## HF2⁻-mediated Sc–N bond scission in the ScN model cluster Sc(OH)2(H2O)-NHSc(OH)2(H2O) in water, 3 additional explicit waters, etchant concentration 1 mol/L, via initial coordination of the entering group to the metal
PBE0-D3(BJ)/SMD//B3LYP-D4 results
remark: this method missed its lab check; includes the metal's uptake of water; the metal may hold too few waters; forms with a further bridge, which can be much lower, were left out
relative Gibbs free energy of transition state 2 vs. separated reactants, Sc–F bond forming and Sc–O bond breaking, at 25 °C: -47.6 kJ mol⁻¹

## the aqueous cleavage of the Ge-H bond of GeH2(SiH3)-H (a cluster model of SiGe) by OH⁻ with N(CH3)4⁺, 3 further explicit waters, etchant at 1 mol/L, its parts already together, direct path with no adduct
LC-ωPBE-D3(BJ)/SMD//B3LYP-D4 results
remark: this method missed its lab check; in ωB97M-V/SMD it lies below a neighboring minimum, so is no barrier from that side
ΔG‡(TS2, H transfer) measured from the separated reactants at 25 °C: 107.6 kJ mol⁻¹

## aqueous reaction of the HF2⁻ ion with ZrF3-NHZr(OH)3 (a model cluster for the oxidised surface of zirconium nitride) that breaks the Zr–N bond, 3 additional explicit waters, etchant concentration 1 mol/L, via initial coordination of the entering group to the metal
LC-ωPBE-D3(BJ)/SMD//B3LYP-D4 results
remark: this method missed its lab check; includes the metal's uptake of water; the metal may hold too few waters; forms with a further bridge, which can be much lower, were left out
ΔG_TS2 relative to the free reactants (Zr-F bond forming, T = 25 °C): -181.7 kJ mol⁻¹
G(TS3, Zr-N breaking) − ΣG(isolated reactants) at 25 °C: -174.5 kJ mol⁻¹

## the aqueous cleavage of the Si-Cl bond of Si(SiH3)3-Cl (a cluster model of silicon after a halogen's etch) by HF, 3 further explicit waters, etchant at 1 mol/L, associative path
PBE0-D3(BJ)/SMD//B3LYP-D4 results
remark: this method missed its lab check; no saddle was found, so a constrained structure stands in for it
ΔG(isolated reactants → transition state 2) for cleavage of the Si–Cl bond at 25 °C: 19.5 kJ mol⁻¹